According to DFT-r2SCAN, NbFe2Au7 (P4/nmm) (remark: the magnetic order is undecided) has a net magnetic moment μ of 0.5 μB per atom.
At the DFT-r2SCAN level, MgZnMo2N4 (Pm, #6) shows a net magnetic moment μ of 0.0 μB per atom.
According to r2SCAN+rVV10, ScPS4 (P21/c, #14) has a net magnetic moment μ of 0.0 μB per atom.
According to DFT-r2SCAN, Fe5OsAl2 (P42/mcm, #132) has a net magnetic moment μ of 1.6 μB per atom.
According to r2SCAN+rVV10, NaMoAsS (Pm) has a net magnetic moment μ of 0.0 μB per atom.
At the DFT-r2SCAN level, Al3NbO6 (P21/c, #14) shows a net magnetic moment μ of 0.0 μB per atom.
At the DFT-r2SCAN level, ZrTiVO6 (Pca21, #29) (remark: the magnetic order is undecided) shows a net magnetic moment μ of 0.1 μB per atom.
At the r2SCAN+rVV10 level, ZnMn2SiS5 (Pmn21) shows a net magnetic moment μ of 0.0 μB per atom.
At the DFT-r2SCAN level, EuTiCr3As5 (P63mc, #186) (remark: the magnetic order is undecided) shows a net magnetic moment μ of 0.9 μB per atom.
At the DFT-r2SCAN level, K2LiSb3O9 (Pn-3, #201) shows a net magnetic moment μ of 0.0 μB per atom.
At the DFT-r2SCAN level, Cu2Ru2O5 (P1, #1) shows a net magnetic moment μ of 0.0 μB per atom.
According to r2SCAN+U, Cu3VO5 (C2/m) (remark: the magnetic order is undecided) has a net magnetic moment μ of 0.0 μB per atom.
According to DFT-r2SCAN, In4C3PH11F12 (Cm) has a net magnetic moment μ of 0.0 μB per atom.
According to DFT-r2SCAN, Ag2GeO3 (Cmc21, #36) has a net magnetic moment μ of 0.0 μB per atom.
According to DFT-r2SCAN, CaSiO3 (C2/c, #15) has a net magnetic moment μ of 0.0 μB per atom.
At the DFT-r2SCAN level, LaCr3 (Cmcm, #63) shows a net magnetic moment μ of 0.0 μB per atom.
According to r2SCAN+U+rVV10, Mn2CrSbS6 (Cm, #8) has a net magnetic moment μ of 1.1 μB per atom.
At the r2SCANh level, PbTa4O11 (R32) shows a net magnetic moment μ of 0.0 μB per atom.
According to r2SCAN+U, NiGe2O5 (Cm, #8) has a net magnetic moment μ of 0.0 μB per atom.
At the r2SCAN+rVV10 level, Ag4CoS3 (P-1, #2) shows a net magnetic moment μ of 0.0 μB per atom.
At the rev-vdW-DF2 level, orthorhombic PdS2 (Pbca, #61) shows a net magnetic moment μ of 0.0 μB per atom.
According to r2SCAN+rVV10, InAlBi2 (P3, #143) has a net magnetic moment μ of 0.0 μB per atom.
At the DFT-r2SCAN level, NiAs-type TiAs shows a net magnetic moment μ of 0.0 μB per atom.
According to r2SCAN+rVV10, LaAgMgSe3 (Pc, #7) has a net magnetic moment μ of 0.0 μB per atom.
According to DFT-r2SCAN, Ba2CaY2C3 (P21/m, #11) has a net magnetic moment μ of 0.0 μB per atom.
At the r2SCAN+rVV10 level, Y2Mn3P4 (Cmce, #64) shows a net magnetic moment μ of 0.4 μB per atom.
According to DFT-r2SCAN, ThIrCu (Pnma, #62) has a net magnetic moment μ of 0.0 μB per atom.
At the DFT-HSE06 level, TlMg2OsO6 (P1) shows a net magnetic moment μ of 0.0 μB per atom.
At the r2SCAN+rVV10 level, MgIn2Te4 (I-4, #82) shows a net magnetic moment μ of 0.0 μB per atom.
According to DFT-r2SCAN, InTi4N3 (R-3m) has a net magnetic moment μ of 0.0 μB per atom.
At the DFT-r2SCAN level, Th2Fe2In (Immm, #71) shows a net magnetic moment μ of 0.6 μB per atom.
At the DFT-r2SCAN level, FeMoO4F (C2/c, #15) shows a net magnetic moment μ of 0.0 μB per atom.